First-principles data

[DFT (r2SCAN)] MgSn2Sb3 (Immm): net moment = 0.00 μB per atom
[r2SCAN, for the best-conducting or the mean polarisation] MoZr4 (I4/m) (remark: above a zero of ε1 at 1.83 eV that is too damped to count): energy of the lowest plasmon for the best-conducting or the mean polarisation = 9.18 eV
[DFT (r2SCAN)] In3Ge(PF6)3ClF (P1): energy of formation = -2.49 eV per atom
[r2SCAN+rVV10] La4O4Se3 (Amm2): net moment = 0.00 μB per atom
[DFT (PBEsol)] Au3Hg (Pm-3m), (111) surface: surface energy = 0.77 J/m²
[HSE06 with spin-orbit coupling where it matters, averaged at 300 K, over all directions] ordered W1.5Mo1.5S10 (Pm), carriers: holes: mean hole mass in HSE06 = 0.54 mₑ
[DFT (r2SCAN)] Sc2CsSbO6 (R-3): density = 3.96 g/cm³, energy above competing phases = 33 meV/atom, cohesive energy = 5.58 eV/atom
[harmonic phonons in HSE06 (as a correction to r2SCAN's)] VTa2B3O12 (I41/amd): lowest optical phonon at Γ (negative if imaginary) by HSE06 = 124 cm⁻¹, highest phonon at Γ without the LO shift by HSE06 = 1189 cm⁻¹, lowest phonon among the waves that double the cell (negative if imaginary) by HSE06 = 88 cm⁻¹, most imaginary phonon (negative, or 0 if there is none) by HSE06 = 0 cm⁻¹, highest phonon by HSE06 = 1197 cm⁻¹, mean phonon frequency by HSE06 = 555 cm⁻¹
[DFT (r2SCAN)] Bi2DyO4Cl (P4/mmm) (remark: 4f moments left out): net moment = 0.00 μB per atom
[DFT (PBEsol)] VNb2Ge2 (P4/mbm): calculated band gap = 0.00 eV
[r2SCAN+rVV10] Rb2HgZn2GeTe6 (C2/c): net moment = 0.00 μB per atom
[r2SCAN+rVV10] AgGaSi2P4 (Pc), (110) surface (remark: may be polar): surface energy = 0.89 J/m²
[r2SCAN+rVV10] NaVO3 (Cc), (111) surface: surface energy = 0.71 J/m²
[Boltzmann equation in PET-MAD, on a structure that the potential relaxed and DFT didn't] Pd2CuO3 (Cccm), temperature: 300: share of the lattice thermal conductivity that is tunnelling between modes at 300 K by the Boltzmann equation in a learned potential = 1.00 %, share of the heat-carrying phonons' scattering that is by four-phonon collisions at 300 K by the Boltzmann equation in a learned potential = 9.0 %, free path beyond which half of the heat is carried at 300 K by the Boltzmann equation in a learned potential = 121.9 nm, lattice thermal conductivity along a at 300 K by the Boltzmann equation in a learned potential = 26.54 W/(m K), lattice thermal conductivity along b at 300 K by the Boltzmann equation in a learned potential = 40.10 W/(m K), lattice thermal conductivity along c at 300 K by the Boltzmann equation in a learned potential = 36.38 W/(m K)
[DFT (r2SCAN)] (3 1 1) Al4CuBSe8 surface (F-43m) (remark: perhaps lowered by a distortion): surface energy = 0.19 J/m²
[QSGW with the vertex] SnCaTe2 (C2/m): band gap by QSGW with the vertex = 1.57 eV, least direct gap by QSGW with the vertex = 1.57 eV